DFT results

With r2SCAN+rVV10, we obtain for cluster of 6 Pt atoms on Ag(111) (best structure from the search, no reaction with the substrate) (remark: this method missed its lab check) a binding energy per atom relative to isolated adatoms (positive = bound) of 0.99 eV, an energy per atom relative to the bulk metal of 1.07 eV, an average binding energy per atom of the supported cluster, free-atom reference (positive = bound) of 5.04 eV and a fragmentation energy, N → 3 + 3 atoms, both fragments adsorbed of 2.37 eV.

With r2SCAN-D4//ωB97X-D3(BJ), we obtain for electron-impact ion-pair formation of La⁺ and Br⁻ from gas-phase LaBr (remark: not checked against measurements; a ground state's spin is unsure; an atom's spin-orbit lowering may be too small) a thermochemical threshold Eth(0 K) of 6.70 eV.

With HSE06 hybrid DFT, we obtain for an O vacancy (charge +1; the missing O was bonded to 1 In, 1 Ga and 1 Zn; nearest metals In at 1.9 Å, Zn at 2.1 Å, Ga at 2.3 Å, In at 3.0 Å and In at 3.4 Å) in InGaZnO4 in the amorphous state (remark: not checked against measurements; a learned potential made the glass; it may ionize in a larger cell) an energy relative to the average of the two neighboring charge states (positive if this form is never stable) of 0.60 eV.

Calculations on interstitial Se inside the layer in free-standing monolayer 2H-WSe2 with rev-vdW-DF2 (remark: the same atoms are lower as another defect; not checked against measurements) yield a binding energy of the free neutral atom to the sheet (positive if bound) of -2.99 eV.

With optB88-vdW//rev-vdW-DF2, we obtain for the elementary step H2O* + * → OH* + H* on NbSi2(10-12) with Si termination (remark: the same calculation in rev-vdW-DF2 missed its lab check; a lower path, on which other bonds change too, may exist) a forward barrier Ea,fwd, referenced to the adsorbed reactant of 0.65 eV and an energy of the activated complex relative to the reactant in the gas phase of 0.18 eV.

With optB88-vdW//rev-vdW-DF2, we obtain for the reaction NH* + O* → OH* + N* on Si-terminated MnP-type RhSi(011) (axes b < a < c) (remark: not checked against measurements) a reaction energy E_rxn, non-interacting separate adsorbates of -0.46 eV.

With r2SCAN+rVV10, we obtain for a free-standing (110) film of 8 cation layers cut from polar orthorhombic (Pca21) Hf0.5Zr0.5O2 (polar axis c, Hf and Zr in alternate planes, with 3 HCl taken up on each face per 37 Å² cell) (remark: not checked against measurements; sensitive to the arrangement of H; the k-mesh can miss a band edge) an average ionization potential of the two surfaces of 8.20 eV, an electron affinity χ (two-surface average) of 4.09 eV and a computed VBM–CBM gap (counting any surface states) of 4.1 eV.

With ωB97M-V//r2SCAN+rVV10 with a CCSD(T) cluster correction, we obtain for the etch step (*O)SiF3 + HF(g) → *OH + SiF4(g) (HF breaking the last Si-O back bond; once the site has reacted with 1 HF) on amorphous SiO2 (4.1 OH/nm²) (reactant-state bonds at one Si centre: r(Si–F) = 1.56/1.57/1.57 Å, r(Si–O) = 1.59 Å, cell area = 1.45 nm²) (remark: not checked against measurements; one patch of a glass that a learned potential made; one site of one small amorphous model; the surface is metastable, as it has a lower form) an adsorption energy before reaction (negative if bound) of -0.67 eV, a reaction energy from the separated reactants to the separated products of 0.00 eV, a reaction energy before product desorption, relative to the separated reactants of -0.35 eV and a desorption energy of the product molecule of 0.35 eV.

With r2SCAN meta-GGA, we obtain for Na on Al's site in ScAl7N8 (space group Cm) (an ordered alloy, on the 2a site with 4 N neighbours at a mean 1.91 Å) (remark: a lower state may be missing) a number of unpaired electrons per defect of charge -1 of 1 and a number of unpaired electrons per defect of charge -2 of 0.0.

With rev-vdW-DF2, we obtain for CH3NH* → CH3* + NH* on the Ni/Si-terminated NiSi(010) surface (b < a < c) (remark: not checked against measurements) a reaction energy E_rxn, non-interacting separate adsorbates of -0.83 eV.

Calculations on the gas-phase dissociative ionization e⁻ + SbH2(iPr) → SbH(iPr) + H⁺ + 2 e⁻ with r2SCAN-D4//ωB97X-D3(BJ) (remark: not checked against measurements) yield a thermochemical threshold Eth(0 K) of 16.33 eV.

With r2SCAN meta-GGA, we obtain for an O vacancy with 2 N in place of 2 O beside it near the interface of amorphous SiO2 on amorphous InGaZnO4 (model 2) (2.3 Å into the amorphous InGaZnO4 from interface 1) (remark: one site in one model; a metastable level in HSE06; the glass itself may hold the carrier; the defect moves or rebonds away from this site; includes a wider rearrangement of the stack; an unsure charge correction; its depth differs with its charge; the same calculation in HSE06 missed its lab check) a +2/+1 trap level above the valence band edge of amorphous InGaZnO4 of 0.73 eV.